Calculated properties

Compound; Symmetry; Method; Result
sodium bismuth niobium oxide (NaBi2NbO6); P4mm, no. 99; GGA-PBE; orientationally averaged effective hole mass (harmonic average) 1.109 m₀
In4As3Sb; P3m1; GFN1-xTB (tight binding); V/N 29.6 Å3/atom